Calculated properties

Zr₄SeS (C2/m) was studied in optB88-vdW (remark: doubtful: it includes the strain energy of another functional's geometry), where its energy of formation equals -1.04 eV/atom. the Ca-Ni-Ga compound CaNiGa₆ (P4/mmm) was studied in optB86b-vdW (remark: doubtful: it includes the strain energy of another functional's geometry), where its energy of formation equals -0.37 eV/atom. barium gold aluminum oxide (Ba₂AuAlO₄) (P4/mmm) was studied in hybrid DFT (HSE06) (remark: doubtful: it includes the strain energy of another functional's geometry), where its energy of formation equals -2.39 eV/atom. Within DFT-LDA, the Ti-Zr-Rh compound Ti₂ZrRh (P4/mmm) (remark: doubtful: it includes the strain energy of another functional's geometry) is found to have an energy of formation of -0.40 eV/atom.